DFT results

PBEsol gives the point defect Sn_V in rhombohedral vanadium sesquioxide (1-in-16 replacement) (remark: doubtful) a unit cell dimension a of 4.838 Å, a cell parameter along the c axis of 14.24 Å, a mean dopant-site bond length (CN = 6) of 2.061 Å and a relative change in volume per atom of 2.719 %.
HSE06 gives the (100) surface of monoclinic RuCo2Ni3Al6 (space group P2/m, monoclinic) (t_film = 6.0 Å) a magnetic moment of 0.38 μB/atom.